Calculated properties

compound & method & remark & theoretical Tauc bandgap E$_g$ [eV] & index of refraction (n) for 633 nm light \\
\hline
glassy Zr$_{0.36}$Hf$_{0.35}$Al$_{0.29}$O$_{1.86}$ & r2SCAN with HSE06's shift & a learned potential made the glass & 5.36 & 2.041 \\
glassy Y$_{0.65}$Si$_{0.18}$Ta$_{0.17}$O$_{1.76}$ & r2SCAN with HSE06's shift & a learned potential made the glass & 5.21 & 1.935 \\